Formula & Symmetry & Case & Functional & Remark & Result \\
\hline
TaCl$_{5}$ on beta-Si$_{3}$N$_{4}$ (0001) having 6.0 NH$_{2}$/nm² plus 6.0 NH/nm² & - & molecular adsorbate, areal density 0.67 nm⁻² & r2SCAN+rVV10 & a bond of the surface opens & net charge of the adsorbed species by Bader partitioning -0.39 e; vacuum level shift ΔE$_{vac}$ due to adsorption 2.12 eV \\
fluorinated β-phase Ga$_{2}$O$_{3}$(010) with 11.6 F per square nanometre & - & ligand transfer F* + HBr → Br* + HF, which hands Br to a top Ga atom (originally bonded to 3 F and 2 O), 1.37 nm² supercell & ωB97M-V//r2SCAN+rVV10 & r2SCAN+rVV10 missed its lab check on barriers; the barrier may be largely the molecule's release from another site; the surface is metastable, as it has a lower form & reaction barrier with respect to the adsorbed reactant 0.16 eV; relative energy of the transition state, with the separated reactants as zero -0.50 eV; reverse barrier from the adsorbed products 1.03 eV; overall barrier including desorption (largest rise from any state to a later one) 0.94 eV \\
Cu (111), bare & - & reaction AlMe2(OiPr) → AlMe(OiPr)* + Me* (AlMe2(OiPr) = isopropoxodimethylaluminium) at a full inhibitor layer of butanethiol (bound by BuSH → C4H9S* + ½ H2; 6.1 per nm²), less one molecule per cell,, 1.48 nm² supercell, gas pressure 10 Pa & transition-state theory on r2SCAN+rVV10 & not checked against measurements; the product can fall back, so it assumes a further step that takes 1 s; with estimated vibrations & log10(net TOF / s⁻¹) at 150 °C, without competing reactions -10.7; log10(net TOF / s⁻¹) at 250 °C, without competing reactions -11.5; log10(net TOF / s⁻¹) at 350 °C, without competing reactions -12.0 \\
Mo–Pd pair (neutral atoms, isolated) & - & lowest electronic state found, relative to the separated-atom limit & scalar-relativistic LDA & not checked against measurements & interaction potential at an internuclear distance of 1.3 Å 42.66 eV; interaction potential at an internuclear distance of 1.4 Å 25.15 eV; interaction potential at an internuclear distance of 1.5 Å 14.34 eV; interaction potential at an internuclear distance of 1.6 Å 7.739 eV; interaction potential at an internuclear distance of 1.8 Å 0.718 eV; interaction potential at an internuclear distance of 2 Å -1.968 eV \\
Ta3N5 & Cmcm & Mo on Ta's site, on the 8f site with 6 N neighbours at a mean 2.09 Å, with chemical potentials relative to the elements of -0.08 eV for Mo and -1.68 eV for Ta & r2SCAN with HSE06 band edges & not checked against measurements & energy of formation for net charge +1 with the electron chemical potential at the VBM -0.29 eV; energy of formation for net charge 0 with the electron chemical potential at the VBM 1.48 eV; energy of formation for net charge -1 with the electron chemical potential at the VBM 3.47 eV; energy of formation for net charge -2 with the electron chemical potential at the VBM 5.84 eV; energy of formation for net charge -3 with the electron chemical potential at the VBM 8.15 eV; formation energy with the Fermi level at midgap 0.84 eV \\
Mg-doped tetragonal (P42/nmc) Hf$_{0.5}$Zr$_{0.5}$O$_{2}$ with Mg on 3.12% of cation sites and compensating vacancies on 1.56% of O sites & - & on a (001) polar-phase template at +1% epitaxial strain, in its own energetically favored orientation, one Zr$_{16}$Hf$_{15}$MgO$_{63}$ quasirandom configuration & r2SCAN+rVV10 & the tetragonal cell is distorted, and is tetragonal only on average & volume per cation site 33.99 Å³; mean in-plane stress (tensile positive) 4.5 GPa \\
underdense amorphous InGaZnO$_{4}$ of density 5.24 g/cm³ & - & metal with a share of the trapped electrons at interstitial H (charge -1; with two electrons trapped on metals) & LAK on r2SCAN geometries & such values missed their lab check; a learned potential made the glass; most sites include a lasting rearrangement of the glass; most sites are probably less stable than at charge +1 & magnitude of the ⁷¹Ga quadrupole coupling constant C_Q, averaged over 10 sites where the metal is Ga 22.8 MHz; magnitude of the weakest ⁷¹Ga NMR quadrupolar coupling C_Q among 10 such Ga sites 12.5 MHz; largest magnitude of the ⁷¹Ga quadrupole coupling constant C_Q over 10 sites where the metal is Ga 35.7 MHz; SD (1σ) of absolute ⁷¹Ga C_Q values (10 Ga sites) 8.7 MHz \\
clean Ge(001)-2×1 & - & reaction Ga (second layer) + Ge (top layer) → Ga (top layer) + Ge (second layer) (direct exchange between the top two layers; the two bonded atoms swap places directly, with no adatom or vacancy to help), 2.56 nm² cell & RPBE//r2SCAN+rVV10 & not checked against measurements & energy change of the reaction -0.31 eV; ΔE to the best-site product found -0.40 eV \\